crystal, symmetry, case, functional, remark, suppression of the phonon thermal conductivity at 300 K [%], increase in thermal resistivity at 300 K [m K/kW]
wurtzite zinc monoxide, P6₃mc, "Ba incorporated on the Zn sublattice (Ba_Zn), neutral defects, 1 × 10²⁰ cm⁻³, directionally averaged", HSE06 (partly with r2SCAN force constants) + T-matrix and Boltzmann transport, the same calculation in r2SCAN missed its lab check; may not be converged in the phonon mesh, 48, 17
3C-carborundum, -, "Y incorporated on the Si sublattice (Y_Si), 1 × 10^20 defects per cm^3, each with charge +1 and 2 unpaired electrons, no phonon scattering by free carriers", PBEsol (partly with r2SCAN force constants) + T-matrix and Boltzmann transport, "the same calculation in r2SCAN missed its lab check on dopants that give free carriers; the defect's scattering is probably a little low; leaves out scattering by the defect's spin or reorientation; may not be converged in the phonon mesh; from a small supercell, whose images affect the defect strongly", 68, 4.4